## LaYS2 (R-3m, rhombohedral)
r²SCAN results
in-plane ρλ product: 12.83 10⁻¹⁶ Ω m²
c-axis resistivity scaling figure of merit (ρ0λ): 11.87 10⁻¹⁶ Ω m²

## BeCd2Te3 (P3m1)
r²SCAN results
atomic volume: 30.9 A^3/atom

## W3Cr5 (P4/mmm), on the lattice of V3Cr5
r²SCAN results
density of states within about 0.2 eV of the Fermi energy: 0.520 states/eV per atom

## Ga3AlP2Sb2 (P3m1, trigonal), lattice fixed to that of Ga3AlAs2Sb2
GGA-PBEsol results
lowest ω_opt(Γ) (< 0 if imaginary): 39.10 1/cm